First-principles data

SrMgPdGe2 in I-4m2, tetragonal ([100], [001] shear strain component = +4.5%) was studied in r2SCAN, where its mean nearest-neighbour (NN) spacing equals 2.703 Å, its shortest center-to-vertex distance in the Ge coordination polyhedron equals 2.510 Å and its maximum first-shell bond length around germanium equals 2.696 Å.
Within r²SCAN+rVV10, Sn3S3Se2Te in P3m1, trigonal (lattice parameters set to Zr3S3Se2Te values) is found to have a mean nearest-neighbour (NN) spacing of 2.662 Å and a mean Sn-site bond distance (CN = 6) of 2.678 Å.
Mg2Cd2Se3S in P1, triclinic was studied in r2SCAN, where its mean nearest-neighbour (NN) spacing equals 2.554 Å, its b-axis lattice constant equals 6.760 Å and its S–neighbour distance averaged over the 4 closest atoms equals 2.498 Å.
Within HSE06, TlBiSTe in R3m, rhombohedral (lattice parameters set to KBiSTe values) is found to have a mean nearest-neighbour (NN) spacing of 3.012 Å and a mean Tl-site bond distance (CN = 6) of 3.388 Å.
ZrS2 in R-3m (+3% biaxial strain in the (0001) plane, other dimensions held) was studied in r²SCAN+D3(BJ), where its mean nearest-neighbour (NN) spacing equals 2.589 Å, its shortest center-to-vertex distance in the S coordination polyhedron equals 2.589 Å and its maximum first-shell bond length around sulfur equals 2.589 Å.
Within r2SCAN, Hg5ZnSe2Te4 in P3m1, trigonal (lattice parameters set to Cd5ZnSe2Te4 values) is found to have a mean nearest-neighbour (NN) spacing of 2.701 Å and a mean Hg-site bond distance (CN = 4) of 2.763 Å.
TiSe2Br2 in C2/m (on the lattice of ZrSe2Br2) was studied in HSE06+D3, where its mean nearest-neighbour (NN) spacing equals 2.482 Å and its mean Ti-site bond distance (CN = 8) equals 2.680 Å.
HgSnSeTe in P3m1 (on the lattice of HgZnSeTe) was studied in PBEsol, where its mean nearest-neighbour (NN) spacing equals 2.662 Å and its mean Sn-site bond distance (CN = 4) equals 2.831 Å.
Within HSE06, YIn2AlN4 in Cmmm, orthorhombic (lattice parameters set to ScIn2AlN4 values) is found to have a mean nearest-neighbour (NN) spacing of 2.167 Å and a mean Y-site bond distance (CN = 6) of 2.361 Å.
Within r2SCAN, HfZrGe2O8 in I-4m2, tetragonal (under biaxial strain of +3% in the (100) plane, other dimensions fixed) is found to have a mean nearest-neighbour (NN) spacing of 1.831 Å, a shortest center-to-vertex distance in the Zr coordination polyhedron of 2.136 Å and a maximum first-shell bond length around zirconium of 2.388 Å.
GaAlO3 in P21/m, monoclinic (lattice parameters set to ScAlO3 values) was studied in HSE06, where its mean nearest-neighbour (NN) spacing equals 1.856 Å and its mean Ga-site bond distance (CN = 6) equals 2.076 Å.
HfSeH2 in R3m, rhombohedral (lattice parameters set to HfSH2 values) was studied in PBEsol, where its mean nearest-neighbour (NN) spacing equals 2.122 Å and its mean Se-site bond distance (CN = 14) equals 2.737 Å.
YCuTl5 in P4/mmm (on the lattice of YCuIn5) was studied in r2SCAN, where its mean nearest-neighbour (NN) spacing equals 2.901 Å and its mean distance between the Tl site and its first-shell neighbors equals 3.168 Å.
Ag2CdGeSe4 in I-42m (on the lattice of Ag2CdSnSe4) was studied in r2SCAN, where its mean nearest-neighbour (NN) spacing equals 2.528 Å and its mean Ge-site bond distance (CN = 4) equals 2.418 Å.
BaInGeH in P3m1 (on the lattice of SrInGeH) was studied in HSE06, where its mean nearest-neighbour (NN) spacing equals 2.274 Å and its mean Ba-site bond distance (CN = 3) equals 2.602 Å.
Within r2SCAN, HgTe in F-43m (+2% uniaxial strain along [111], other dimensions held) is found to have a mean nearest-neighbour (NN) spacing of 2.863 Å, a shortest center-to-vertex distance in the Hg coordination polyhedron of 2.863 Å and a maximum first-shell bond length around mercury of 2.873 Å.
Pb6S3SeTe2 in C2/m, monoclinic ([010], [100] shear strain component = +1.8%) was studied in HSE06, where its mean nearest-neighbour (NN) spacing equals 3.013 Å, its shortest center-to-vertex distance in the Te coordination polyhedron equals 3.175 Å and its maximum first-shell bond length around tellurium equals 3.253 Å.
Pt2AgAu5 in I4/mmm, tetragonal (uniaxial [110] strain of -3%, laterally clamped) was studied in r2SCAN, where its mean nearest-neighbour (NN) spacing equals 2.827 Å, its shortest center-to-vertex distance in the Ag coordination polyhedron equals 2.827 Å and its maximum first-shell bond length around silver equals 2.870 Å.
Ru2Al3 in I4/mmm, tetragonal (uniaxial [100] strain of +2%, laterally clamped) was studied in r2SCAN, where its mean nearest-neighbour (NN) spacing equals 2.558 Å, its shortest center-to-vertex distance in the Al coordination polyhedron equals 2.529 Å and its maximum first-shell bond length around aluminum equals 3.140 Å.
TaRu5 in P4/mmm, tetragonal (lattice parameters set to TaCu5 values) was studied in r2SCAN, where its mean nearest-neighbour (NN) spacing equals 2.541 Å and its mean Ru-site bond distance (CN = 12) equals 2.611 Å.
Au2In2B in Immm, orthorhombic (lattice parameters set to Ir2In2B values) was studied in r2SCAN, where its mean nearest-neighbour (NN) spacing equals 2.447 Å and its mean Au-site bond distance (CN = 2) equals 2.193 Å.
Within HSE06, K2CaCdSb2 in P-4m2, tetragonal (uniaxial [100] strain of +2.4%, laterally clamped) is found to have a mean nearest-neighbour (NN) spacing of 3.266 Å, a shortest center-to-vertex distance in the K coordination polyhedron of 3.661 Å and a maximum first-shell bond length around potassium of 3.937 Å.
HfFe4Pd in F-43m, cubic ([110], [001] shear strain component = +4.5%) was studied in r2SCAN, where its mean nearest-neighbour (NN) spacing equals 2.543 Å, its shortest center-to-vertex distance in the Hf coordination polyhedron equals 2.812 Å and its maximum first-shell bond length around hafnium equals 3.052 Å.
Within r²SCAN+D3(BJ), MgBr2 in P63mc (on the lattice of MgCl2) is found to have a mean nearest-neighbour (NN) spacing of 2.573 Å and a mean Br-site bond distance (CN = 3) of 2.573 Å.
Within HSE06, ordered Sc0.75Ga0.25N in I4/mmm, tetragonal (lattice parameters set to Sc3InN4 values) is found to have a mean nearest-neighbour (NN) spacing of 2.259 Å and a mean Ga-site bond distance (CN = 6) of 2.260 Å.
YHf2TaO8 in I-4m2, tetragonal (lattice parameters set to YGe2TaO8 values) was studied in r2SCAN, where its mean nearest-neighbour (NN) spacing equals 1.889 Å and its mean Hf-site bond distance (CN = 4) equals 1.859 Å.
Within r2SCAN, CsSrH2F in P4/mmm, tetragonal (under biaxial strain of +3% in the (001) plane, other dimensions fixed) is found to have a mean nearest-neighbour (NN) spacing of 2.642 Å, a shortest center-to-vertex distance in the F coordination polyhedron of 2.383 Å and a maximum first-shell bond length around fluorine of 2.383 Å.
Within r2SCAN, TaTiSb in P4/nmm, tetragonal (lattice parameters set to HfTiSb values) is found to have a mean nearest-neighbour (NN) spacing of 2.825 Å and a mean Ta-site bond distance (CN = 5) of 2.889 Å.
Within HSE06, InAl3P3As in Pm (on the lattice of GaAl3P3As) is found to have a mean nearest-neighbour (NN) spacing of 2.356 Å and a mean In-site bond distance (CN = 4) of 2.501 Å.
NbNiPt in C2/c, monoclinic (under biaxial strain of +4.5% in the (001) plane, other dimensions fixed) was studied in r2SCAN, where its mean nearest-neighbour (NN) spacing equals 2.758 Å, its shortest center-to-vertex distance in the Pt coordination polyhedron equals 2.765 Å and its maximum first-shell bond length around platinum equals 2.893 Å.
Nb2WCN2 in Amm2, orthorhombic ([010], [001] shear strain component = +4.5%) was studied in r2SCAN, where its mean nearest-neighbour (NN) spacing equals 2.191 Å, its shortest center-to-vertex distance in the C coordination polyhedron equals 2.219 Å and its maximum first-shell bond length around carbon equals 2.255 Å.
VTi2SiC4 in P3m1, trigonal (lattice parameters set to TaTi2SiC4 values) was studied in r2SCAN, where its mean nearest-neighbour (NN) spacing equals 1.987 Å and its mean V-site bond distance (CN = 4) equals 1.992 Å.